DFT results

According to hybrid DFT (HSE06), the Ag adatom defect in free-standing monolayer MoS2 (2H phase) (remark: such values missed their lab check) has a (0/+) CTL above the VBM of 1.36 eV, a (0/+) CTL below the CBM of 0.86 eV and a vacuum-referenced (+1/0) charge transition level of -5.01 eV.
According to DD-r2SCAN, fluorine incorporated on the oxygen sublattice (FO) in bixbyite yttrium oxide (most favourable atomic arrangement for each defect charge) (remark: not checked against measurements) has a (-/+) CTL above the VBM of 5.84 eV, a dε(+1/-1)/dP, referenced to the VBM of 16 meV/GPa and a pressure coefficient of the energy separation from the (+1/-1) level up to the CBM of 13 meV/GPa.
At the DFT (r2SCAN) level, the yttrium-vacancy pair (YAl–VAl) in aluminum nitride (most favourable atomic arrangement for each defect charge) (remark: its two charges lie on unlike sites or axes; not checked against measurements) shows a (3-/2-) CTL above the VBM of 2.43 eV, a dε(-2/-3)/dP, referenced to the VBM of 21 meV/GPa and a pressure coefficient of the energy separation from the (-2/-3) level up to the CBM of 21 meV/GPa.
According to r2SCAN+rVV10 + spin-orbit coupling, free-standing monolayer 2H-WS2 with V replacing W beside a missing S atom (remark: such values missed their lab check) has a (-/0) CTL above the VBM of 0.45 eV, a (-/0) CTL below the CBM of 1.26 eV, a vacuum-referenced (0/-1) charge transition level of -5.28 eV, a (2-/-) CTL above the VBM of 2.37 eV, a (2-/-) CTL below the CBM of -0.66 eV and a vacuum-referenced (-1/-2) charge transition level of -3.35 eV.
According to r2SCAN with HSE06 band edges, hafnium incorporated on the magnesium sublattice (HfMg) in rutile magnesium fluoride in P42/mnm, no. 136 (remark: spin-orbit coupling matters here, and is left out; less sure for a partly filled d or f shell; an unsure finite-size correction; the host's gap may be too narrow) has a (+/2+) CTL above the VBM of 6.06 eV and a (+/2+) CTL below the CBM of 3.40 eV.
According to DD-RSH-CAM, interstitial carbon (C(i)) in tungsten trioxide in P21/c, no. 14 (remark: a lower state may be missing; this method missed its lab check) has a (3+/4+) CTL above the VBM of 2.91 eV and a (3+/4+) CTL below the CBM of 0.96 eV.
At the G0W0 from r2SCAN + r2SCAN relaxation energies level, tungsten incorporated on the aluminum sublattice (WAl) in ordered Ga0.125Al0.875N in Cm, no. 8 (ordered compound, not a random alloy, Wyckoff site 4b, 4 × N at d_avg = 1.89 Å) (remark: spin-orbit coupling matters here, and is left out; less sure for a partly filled d or f shell; an unsure finite-size correction; the host's gap may be too narrow; not converged with the cell's size; not checked against measurements) shows a (2+/3+) CTL above the VBM of 1.86 eV.
According to hybrid DFT (HSE06), the fluorine-nitrogen pair (F(O)–N(i)) in monoclinic hafnium oxide in P21/c, no. 14 (most favourable atomic arrangement for each defect charge) (remark: the pair may not be bound; not checked against measurements) has a (0/2+) CTL above the VBM of 2.23 eV, a dε(+2/0)/dP, referenced to the VBM of 8 meV/GPa and a pressure coefficient of the energy separation from the (+2/0) level up to the CBM of -8 meV/GPa.